{"compound": "a free-standing (010) film of 4 cation layers cut from brookite (Pbca) TiO2", "system": "indexed on a 9.2 × 5.4 × 5.1 Å cell, bare", "method": "one-shot HSE06 on r2SCAN+rVV10 orbitals and geometries", "remark": "this method missed its lab check; the k-mesh can miss a band edge", "ionization energy from the bulk VBM averaged over both surfaces [eV]": 8.05}
{"compound": "CHC adsorbed on Ru(0001) precovered with 5.9 I per nm²", "system": "1.02 nm² cell", "method": "RPBE//rev-vdW-DF2", "remark": "the same calculation in rev-vdW-DF2 missed its lab check on clean surfaces", "ΔEf [CH4(g)/H2(g) reference] [eV]": 3.89, "adsorption energy penalty vs. the clean surface (positive = weaker binding) [eV]": 1.31}
{"compound": "ionizing collision of an electron with a free GeH3(NH2) molecule producing GeH2(NH2) + H⁺ + 2e", "method": "CCSD(T)//ωB97X-D3(BJ)", "remark": "not checked against measurements", "thermodynamic energy threshold E_thr at 0 K [eV]": 17.08}
{"compound": "Cl loss from SiH3Cl* to give SiH3* and Cl* on the Si-terminated (112) facet of tetragonal-phase MoSi2 already carrying 12.1 O adatoms per nm²", "system": "supercell area of 1.24 nm²", "method": "RPBE//rev-vdW-DF2", "remark": "the layer has a lower arrangement that the search missed; the surface itself rearranges; may include a further rebuilding of the surface", "transition-state energy relative to the gas-phase reactant [eV]": 1.53}
{"compound": "cyclo[CCHCHCHCHCH] adsorbed on Si-terminated C54-TiSi2(111) precovered with 18.4 Si per nm²", "system": "supercell area of 1.36 nm²", "method": "optB88-vdW//rev-vdW-DF2", "remark": "the same calculation in rev-vdW-DF2 missed its lab check on clean surfaces; the surface itself rearranges; the layer rearranges into a lower form than its reference; an adsorbed state may be short-lived; the layer is metastable", "ΔEf [CH4(g)/H2(g) reference] [eV]": 4.84, "adsorption energy penalty vs. the clean surface (positive = weaker binding) [eV]": -1.19}
{"compound": "initially bare Ge(100), with buckled dimers (p(2×2)), after adsorbing 15.6 F per nm²", "system": "reaction HF(g) → F(surface) + 1/2 H2(g), 1.28 nm² cell", "method": "RPBE//r2SCAN+rVV10", "remark": "r2SCAN+rVV10 missed its lab check on metals; a rebuilt layer, which a real surface needn't reach", "mean energy of reaction for building up this coverage from zero [eV]": -0.33}
{"compound": "elementary step SiFI3* → SiFI2* + I* on the Si-terminated (011) surface of MnP-type RhSi (axes b < a < c)", "method": "harmonic transition-state theory on RPBE//rev-vdW-DF2", "remark": "no saddle, as the path falls straight to the products; the reactant is unbound in this method, so this means little", "log₁₀ of the forward rate constant kf (s⁻¹) at 200 °C": 12.5, "log₁₀ of the forward rate constant kf (s⁻¹) at 300 °C": 12.5, "log₁₀ of the forward rate constant kf (s⁻¹) at 400 °C": 12.6}
{"compound": "Ga/F co-substituted tetragonal ZrO2 of space group P42/nmc, with Ga on 6.25% of cation sites and F on 3.12% of anion sites", "system": "no applied stress, one SQS realization with cell contents Zr30Ga2O62F2", "method": "r2SCAN", "remark": "the same calculation in r2SCAN+rVV10 missed its lab check", "relative energy with respect to the ferroelectric Pca2_1 phase [meV per formula unit]": 7.4}
{"compound": "the fcc Ir(111) / 3.5 S atoms per nm² / fcc Ir(111) junction", "system": "listed from the bottom up, close-packed rows parallel, the two leads twinned", "method": "LAK + Landauer transport", "remark": "the same calculation in r2SCAN missed its lab check on sharp joins of pure metals; an idealized interface", "RA [fΩ m²]": 0.514, "R̄ [%]": 48.9, "G/A (Landauer) [×10¹⁵ S/m²]": 0.9507}
{"compound": "amorphous InGaZnO4 quenched at 270 K/ps", "system": "O atom (bonded to 1 In and 3 Zn at 2.01 to 2.06 Å), quenched structure 5, no defects", "method": "r2SCAN with semicore states", "remark": "such values missed their lab check; a learned potential made the glass; the sign means little, as η is near 1", "nuclear quadrupole coupling constant C_Q of ¹⁷O [MHz]": 1.78}
{"compound": "reaction of aqueous HCl with SiH(SiH3)2-H (a cluster model of silicon) that breaks the Si-H bond", "system": "direct mechanism with no adduct intermediate, 3 additional explicit waters, preformed etchant complex at 1 mol/L", "method": "r2SCAN-D4/SMD//B3LYP-D4", "remark": "this method missed its lab check", "relative Gibbs energy of the pre-reactive complex (25 °C, separated reactants as zero) [kJ/mol]": 30.1, "transition-state Gibbs energy with respect to the separated reactants at 25 °C (Si-Cl bond forming, Si-H bond breaking, 2 hydrogen transfers) [kJ/mol]": 97.8, "relative free energy of the product complex (PC) at 25 °C, with the sum of the isolated reactants set to zero [kJ/mol]": -4.6}
{"compound": "CH3CHCH(ads) → CH2CHCH(ads) + H(ads) on NiAl(110) with mixed Al/Ni termination", "method": "rev-vdW-DF2", "remark": "not checked against measurements", "ΔE_rxn (species adsorbed separately) [eV]": 0.26}
{"compound": "bare Mo(110)", "system": "reaction PhSH → S* + C6H5* + H* (in which further bonds part too; PhSH = benzenethiol), 1.12 nm² cell", "method": "r2SCAN+rVV10", "C–S separation at the saddle point for the bond that breaks [Å]": 2.11, "TS imaginary frequency (lower bound) [1/cm]": 418}
{"compound": "amorphous InGaO_x (In/Ga = 1/2)", "system": "O atom (bonded to 3 Ga; 3.76 Å from the defect) at interstitial H (charge -1; as a hydroxyl; nearest metals Ga at 2.4 Å, In at 2.5 Å, In at 2.8 Å, Ga at 2.9 Å and Ga at 3.0 Å)", "method": "r2SCAN", "remark": "not checked against measurements; a learned potential made the glass; it may ionize in a larger cell; metals trap two of the electrons, and in HSE06 such forms are almost never as stable as charge +1; without the cell's charged background, about 0.2 eV higher per unit of positive charge; with the core hole its sign may differ", "initial-state O 1s core-level binding energy shift relative to the O average in the defect-free film [eV]": -0.08, "O 1s binding energy shift in the initial-state approximation, relative to the same atom without the defect [eV]": 0.09}
{"compound": "ScPtGa", "space_group": "Pnma, orthorhombic", "system": "r²SCAN geometry, b < a < c setting", "method": "HSE06", "areal ballistic conductance for transport normal to the (001) plane [×10¹⁵ S/m²]": 0.387, "areal ballistic conductance for transport normal to the (100) plane [×10¹⁵ S/m²]": 0.628, "areal ballistic conductance for transport normal to the (010) plane [×10¹⁵ S/m²]": 0.506, "areal ballistic conductance for transport normal to the (110) plane [×10¹⁵ S/m²]": 0.593, "areal ballistic conductance for transport normal to the (101) plane [×10¹⁵ S/m²]": 0.585, "areal ballistic conductance for transport normal to the (011) plane [×10¹⁵ S/m²]": 0.485}
{"compound": "gas-phase dissociative electron attachment e⁻ + iPrOH → (CH3)2COH⁻ + H", "system": "parent molecule: isopropanol", "method": "CCSD(T)//ωB97X-D3(BJ)", "remark": "not checked against measurements", "thermodynamic energy threshold E_thr at 0 K [eV]": 3.98}
{"compound": "clean TiN(100) surface", "system": "MoCl5 adsorbed, surface cell area 1.16 nm²", "method": "r2SCAN+rVV10", "dipole moment change per cell upon adsorption (positive end outward = positive) [e Å]": -1.54, "change in work function upon adsorption [eV]": 2.36, "zero-point energy (ZPE) contribution to the adsorption energy [eV]": 0.04, "harmonic-limit adsorption entropy at 250 °C, 1 bar [J/(mol K)]": -214}
{"compound": "substitutional Re on the B site (Re_B) in freestanding monolayer h-BN", "method": "HSE06", "charge state with the lowest formation energy at midgap EF [e]": 0.00, "upper limit of the stable charge-state range [e]": 1, "minimum stable defect charge q_min [e]": -1}
{"compound": "clean GaN(10-10) surface", "system": "C atom (in C5H7O2; bonded to O and 2 C; one of 2 alike) of reacted acetylacetone (enol) (split into C5H7O2 (on Ga) and H (on N)), surface coverage 1.01 nm⁻²", "method": "HSE06 ΔSCF on r2SCAN+rVV10 geometries", "remark": "not checked against measurements; other products may be lower; less sure, as electrons probably drifted into a level that the hole pulls down", "C 1s CLS (ref. C in gas-phase acacH, bonded to O and 2 C, heavy-neighbour distances 1.31, 1.38 and 1.49 Å) [eV]": -0.92}
{"compound": "NH3 adsorbed on hydroxylated rutile SnO2(110), with 4.7 terminal OH and 4.7 bridging OH per nm²", "system": "coverage 0.78 per nm², reacted: NH4 (with H from the surface, unbound)", "method": "HSE06-D3//r2SCAN+rVV10", "remark": "not checked against measurements; depends on the slab's thickness; other products may be lower", "ΔE_ads, reactive, from the gas phase (exothermic < 0) [eV]": -0.67}
{"compound": "β-Si3N4(0001) with 6.0 NH2 and 6.0 NH per nm²", "system": "O atom (bonded to N and Si of the surface) of reacted atomic O (turned into H2NO (with NH2 from the slab, on Si)), coverage 0.67 per nm²", "method": "r2SCAN+rVV10", "remark": "other products may be lower", "length of the O-N bond to the substrate [Å]": 1.44, "length of the O-Si bond to the substrate [Å]": 1.67, "vertical distance above the highest heavy atom of the adsorbate-free surface [Å]": 0.0}
{"compound": "amorphous SiO2 with 4.1 OH per 100 Å² of surface", "system": "reaction O-H* + Hf(MeCp)2Me(OMe) → O-Hf(MeCp)2(OMe)* + CH4 (Hf(MeCp)2Me(OMe) = methoxo(methyl)bis(methylcyclopentadienyl)hafnium) at a full inhibitor layer of bis(dimethylamino)dimethylsilane (bound by SiMe2(NMe2)2 + H* → SiC4H12N* + C2H7N; 2.1 per nm²), less one molecule per cell,, in-plane cell area 1.45 nm², pressure of the gas 10 Pa", "method": "transition-state theory on HSE06-D3(BJ)//r2SCAN+rVV10", "remark": "not checked against measurements; one patch of a glass that a learned potential made; the reference layer relaxed to a lower form; the slab has a lower form; with estimated vibrations", "lg(k/s⁻¹) for the reaction starting from the adsorbed state, 250 °C": 0.7}
{"compound": "fluorinated (10-10)-oriented wurtzite ZnO, fluorine areal density 11.9×10¹⁴ cm⁻²", "system": "etch step *ZnF2 + HF(g) → *ZnF2-F + H (on 1 O) (HF splitting its H-F bond), 1.34 nm² supercell", "method": "r2SCAN+rVV10", "remark": "the surface is metastable, as it has a lower form", "new Zn–F bond length in the product [Å]": 1.90}
{"compound": "gaseous Ru(CO)4(PMe3)", "system": "name: tetracarbonyl(trimethylphosphine)ruthenium", "method": "ωB97M-V//ωB97X-D3(BJ)", "contribution of ruthenium 4d atomic orbitals to the molecular orbital that loses an electron on vertical ionization [%]": 48, "contribution of carbon 2p atomic orbitals to the molecular orbital that loses an electron on vertical ionization [%]": 21, "contribution of oxygen 2p atomic orbitals to the molecular orbital that loses an electron on vertical ionization [%]": 16, "contribution of carbon 2s atomic orbitals to the molecular orbital that loses an electron on vertical ionization [%]": 10, "contribution from outside the free atoms' occupied shells to the orbital emptied by vertical ionisation [%]": 5, "r.m.s. radius of the orbital that loses an electron on vertical ionisation [Å]": 1.8}
{"compound": "4H-carborundum", "space_group": "P6_3mc, hexagonal", "system": "Y_C, polytype 4H, C k-site, q = +2, 1 unpaired e⁻, Y relaxed off-site, carrier scattering excluded, N_def = 1E20/cm³, directional avg.", "method": "r2SCAN + T-matrix and Boltzmann transport", "remark": "this method missed its lab check on dopants that give free carriers; the defect's scattering is probably a little low; leaves out scattering by the defect's spin or reorientation", "lattice thermal conductivity reduction at room temperature [%]": 74, "excess thermal resistivity at room temperature [m K/kW]": 6.6}
{"compound": "monoclinic hafnium dioxide", "system": "(Si_Hf + N_O) complex, charge +2, spin 1/2, on the O site with 3 Hf at a mean 2.08 Å, about C1 symmetry, nucleus: Hf with 7 O at 2.03 to 2.28 Å, 4.37 Å from the atom with the most spin", "method": "DD-PBE0 on HSE06 geometries", "remark": "the isotropic part lacks core polarization", "Hf-177 isotropic HFCC [MHz]": 5.67, "axial part (A∥ − A_iso)/2 of the ¹⁷⁷Hf hyperfine tensor [MHz]": 0.61}
{"compound": "elemental silicon", "system": "(H_i + Au_Si) complex, charge +1, spin 1/2, about C1 symmetry, nucleus: Si with 4 Si at 2.35 to 2.36 Å, 3.8 Å from the atom with the most spin", "method": "DD-PBE0 on HSE06 geometries", "remark": "the isotropic part lacks core polarization", "²⁹Si Fermi contact term [MHz]": -15.8, "anisotropic part b of the silicon-29 hyperfine interaction (where A∥ = a + 2b) [MHz]": -4.56}
{"compound": "isolated neutral Mn–Ir atom pair", "system": "collision treated classically, repulsive wall only, lowest state found, as a function of relative translational energy", "method": "scalar-relativistic PBE0", "remark": "not checked against measurements", "momentum-transfer cross section at 100 eV [Å²]": 4.00, "momentum-transfer cross section at 300 eV [Å²]": 2.66, "momentum-transfer cross section at 1000 eV [Å²]": 1.56, "momentum-transfer cross section at 3000 eV [Å²]": 0.864}
{"compound": "amorphous In-Ga-Zn oxide (In:Ga:Zn = 1:1:2)", "system": "Ga atom (neighbours O at 1.77, 1.78 and 1.83 Å; nearest metal Ga at 2.90 Å; 2.96 Å from the defect) at an O vacancy (charge +2; the missing O was bonded to 1 In, 1 Ga and 2 Zn; nearest metals Zn at 2.4 Å, In at 2.5 Å, Zn at 2.7 Å, Zn at 2.9 Å and Ga at 3.0 Å)", "method": "HSE06 ΔSCF on r2SCAN geometries", "remark": "not checked against measurements; a learned potential made the glass; includes a lasting rearrangement of the glass; without the cell's charged background, about 0.2 eV higher per unit of positive charge", "Ga 2p chemical shift in binding energy, referenced to the average of all Ga sites in the defect-free film [eV]": 1.15}
{"compound": "copper dialuminide", "space_group": "I4/mcm, tetragonal", "system": "interstitial B (B_i) diffusion", "method": "r2SCAN", "remark": "not checked against measurements", "migration energy Em along [001] excluding zero-point energy [eV]": 0.31, "migration energy Em along [001] including zero-point energy [eV]": 0.28}
{"compound": "CaF2", "space_group": "Fm-3m", "system": "fluorite-type structure, in shear on (111) along [11-2], other stresses relaxed", "method": "r2SCAN", "remark": "past the first instability in r2SCAN", "length of the most stretched Ca–F bond at 28% shear strain [Å]": 2.790}
{"compound": "Al replacing Zn, plus added H, near the interface of an amorphous HfO2 layer on amorphous InGaZn4O7", "system": "a-InGaZn4O7 side of interface 1, d = 0.1 Å", "method": "r2SCAN", "remark": "one site in one model; shallow levels aren't counted", "stable charge state across the a-InGaZn4O7 band gap [e]": 2}